- AlGa3Te2SeS, sheet: MACE-MPA-0 (machine-learned potential) enthalpy of mixing from the two-dimensional end members Ga₄Te₂SeS and Al₄Te₂SeS of the same structure type -13.43 meV atom⁻¹
- ordered Al₀.₇₅Ga₀.₂₅Te₀.₅Se₀.₂₅S₀.₂₅, two-dimensional structure: PBEsol+D3 (remark: doubtful: it includes the strain energy of another functional's geometry) enthalpy of mixing from the two-dimensional end members Ga₄Te₂SeS and Al₄Te₂SeS of the same structure type -6.563 meV atom⁻¹